Task: estimate the RPBE//rev-vdW-DF2 result for Ru(EtCp)(dmpd) adsorbed on Ru(0001) (dmpd: 2,4-dimethylpentadienyl) (remark: the same calculation in rev-vdW-DF2 missed its lab check; an adsorbed state has a lower form, perhaps behind a barrier).
Answer: adsorption energy (negative if bound) 0.62 eV and formation energy (against Ru(s), CH4(g) and H2(g)) 16.76 eV

Q: What does r2SCAN+rVV10 give for one Kr atom in amorphous SiC:H dielectric whose H atomic fraction is 42% (represented by Si40C44H60) (at the top of the barrier in one periodic cell's bottleneck, closest contact 2.29 Å between Kr of the gas and H of the glass, opening centred 1.01 Å from the nearest atom of the undisturbed structure) (remark: the glass is a bond-switching model)?
A: The harmonic wavenumber of the guest with the glass held still (highest mode) is 190 cm-1 and the harmonic wavenumber of the guest with the glass held still (2nd highest mode) is 170 cm-1.

Q: What does DFT-r2SCAN give for an O atom (bonded to 3 In and 1 Zn; 3.20 Å from the defect) at an O vacancy holding two H (charge 0; as two H on metals; the missing O was bonded to 1 In, 1 Ga and 1 Zn; nearest metals Zn at 2.6 Å, In at 2.6 Å, Ga at 2.7 Å, Zn at 2.9 Å and Zn at 3.2 Å) in amorphous InGaZnO4 of low density (5.53 g/cm³) (remark: such values missed their lab check; a learned potential made the glass)?
A: The quadrupole coupling C_Q of ¹⁷O is -2.06 MHz and the field-gradient asymmetry η is 0.84.

Task: estimate the transition-state theory on RPBE with r2SCAN+rVV10's prefactor result for one Mo atom coadsorbed with 0.25 monolayer of I on Cu(100) (remark: not checked against measurements; the added element's arrangement is assumed).
Answer: rate per path of hopping in the easiest direction (25 °C) 1.7e+08 s⁻¹, rate per path of hopping in the easiest direction (100 °C) 1.3e+09 s⁻¹, rate per path of hopping in the easiest direction (250 °C) 1.3e+10 s⁻¹ and rate per path of hopping in the easiest direction (400 °C) 4.5e+10 s⁻¹

Q: What does PBEsol at r2SCAN's lattice give for interstitial B in C (Fd-3m) (charge +1, Cs but nearly C2v symmetry, local vibrational mode: the highest of 2, mainly a stretch of C-B) (remark: the structure may be metastable in r2SCAN)?
A: The harmonic wavenumber is 1787 cm-1.

Q: What does transition-state theory on rev-vdW-DF2//r2SCAN+rVV10 give for tricarbonyl(trimethylenemethane)ruthenium adsorbed on a full inhibitor layer of bis(dimethylamino)dimethylsilane (bound by SiMe2(NMe2)2 + H* → SiC4H12N* + C2H7N; 1.9 per nm²) on non-crystalline RuO2 skin on Ru(0001) carrying 3.8 OH groups per nm² (native oxide of ruthenium, modelled) (supercell area 1.57 nm², p_gas = 10 Pa) (remark: not checked against measurements; its electronic state is in doubt; one patch of a glass that a learned potential made; with estimated vibrations)?
A: The log10 of the equilibrium fractional coverage by the intact molecule, ignoring reactions (250 °C) is -10.0.

Task: estimate the LAK on r2SCAN geometries result for a Ga atom (neighbours O at 1.81, 1.84, 1.85 and 1.91 Å; nearest metal Ga at 3.05 Å; 2.23 Å from the defect) at an O vacancy (charge +1; the missing O was bonded to 3 Ga; nearest metals Ga at 1.9 Å, Ga at 2.2 Å, Ga at 2.6 Å, Ga at 2.7 Å and Ga at 2.9 Å) in glassy Ga2O3 (remark: not checked against measurements; a learned potential made the glass; the isotropic part lacks core polarization; this form is never the stable one in HSE06).
Answer: isotropic ⁶⁹Ga hyperfine coupling 39.4 MHz, principal ⁶⁹Ga hyperfine value (smallest in size) 37.3 MHz, principal ⁶⁹Ga hyperfine value (middle in size) 37.6 MHz and principal ⁶⁹Ga hyperfine value (largest in size) 43.3 MHz

Task: estimate the transition-state theory on optB88-vdW//r2SCAN+rVV10 result for the reaction Mo(cht)(CO)3 → Mo(cht)(CO)2* + CO (Mo(cht)(CO)3 = tricarbonyl(cycloheptatriene)molybdenum) on Cu2O(100) with 5.6 bridging OH per nm² (a model of copper's native oxide) (1.43 nm² cell, gas at 10 Pa) (remark: r2SCAN+rVV10 missed its lab check on sticking probabilities).
Answer: Arrhenius activation energy of the reaction from the adsorbed state (250 °C) 1.43 eV, log10 of the rate constant of the reaction from the adsorbed state in s⁻¹ (250 °C) -1.6, log10 of the reverse rate constant in s⁻¹ (250 °C) 8.1 and log10 of the reaction probability per collision (250 °C) -11.1

Q: What does r2SCAN on r2SCAN+rVV10 geometries give for a surface O atom (bonded to 3 In, and to Si of the adsorbate; 0.1 Å above the adsorbate-free surface's top heavy atom) beside the adsorbed product of the step SiMe3(NMe2) → SiMe3* + NMe2* on pristine bixbyite-type In2O3(111) (coverage 0.56 × 10¹⁴ cm⁻²) (remark: the product may have lower forms)?
A: The Bader charge of O (ground state) is -1.47 e and the Bader charge of O (with the core hole, counting its charge) is -0.90 e.

Task: estimate the DFT-HSE06 result for H_i in a-In-Ga-Zn-O (In:Ga:Zn = 2:2:1) (168-atom cell, configuration 2) (remark: a learned potential made the glass; not checked against measurements; the RPA puts such levels lower in energy).
Answer: transition level below conduction band (+1/-1, between each charge's most stable site, counting only the hydride at -1) -0.78 eV and transition level below conduction band (+1/-1, between each charge's most stable site) -0.63 eV

Task: estimate the r2SCAN ΔSCF result for a Ti atom (bonded to 1 O at 1.90 Å and 6 N at 2.10 to 2.35 Å; bonded to the added O; 4.3 Å into the electrode from the electrode's outer plane) at interstitial O (3.2 Å into the electrode from the electrode's outer plane) in a stack of amorphous Al2O3 sandwiched between TiN(001) electrodes with 5.2 additional O atoms/nm² (remark: atoms' shifts narrowly missed their lab check; one small model of the interface; the stack has a lower, rebuilt form).
Answer: core-level Ti 2p binding-energy shift (relative to the same atom without the defect) 0.27 eV

Task: estimate the B3LYP-D4/C-PCM result for the intermediate in the aqueous cleavage of the Si-C bond of Si(OH)3-C≡CH (a cluster model of a low-k film, as made or after a plasma) by OH⁻ (3 further explicit waters, etchant at 1 mol/L, associative path; at this point: adduct).
Answer: Si-C distance (bond to the leaving group) 1.948 Å

Task: estimate the PW6B95-D3(BJ)//ωB97X-D3(BJ) result for gas-phase ligand exchange between Ir(acac)(CO)2 and BCl3 forming IrCl(CO)2 and BCl2OC(CH3)(CHC(CH3)(O)) (acac: acetylacetonate) (remark: not checked against measurements).
Answer: transition-state enthalpy at 298 K (relative to the separated reactants, singlet path, step 2 of 2) -13.9 kJ/mol

Q: What does r2SCAN+rVV10 give for the reaction HI(g) → I(surface) + 1/2 H2(g) on I-covered Ir(111) at a coverage of 1.3 I atoms/nm², starting from the clean surface (0.76 nm^2 surface supercell) (remark: this method missed its lab check)?
A: The mean reaction energy (from zero up to this coverage) is -2.24 eV.

Task: estimate the scalar-relativistic CCSD(T) result for a single gas-phase pair of neutral Cu and Zr atoms (lowest-lying state found, measured from the free-atom dissociation limit) (remark: not checked against measurements).
Answer: interaction energy (0.35 Å apart) 5045.6 eV, interaction energy (0.4 Å apart) 3519.6 eV, interaction energy (0.45 Å apart) 2506.0 eV, interaction energy (0.5 Å apart) 1830.8 eV, interaction energy (0.6 Å apart) 1022.7 eV and interaction energy (0.7 Å apart) 552.4 eV

Task: estimate the harmonic transition-state theory on rev-vdW-DF2 result for the reaction CHCCHCHC* → CCHCHC* + CH* on Mo/Si-terminated tetragonal MoSi2(110) (remark: this method missed its lab check on barriers).
Answer: log10 of the forward rate constant in s⁻¹ (200 °C) -0.4, log10 of the forward rate constant in s⁻¹ (300 °C) 2.0, log10 of the forward rate constant in s⁻¹ (400 °C) 3.7 and log10 of the backward rate constant in s⁻¹ (300 °C, per site at unit coverages) -3.5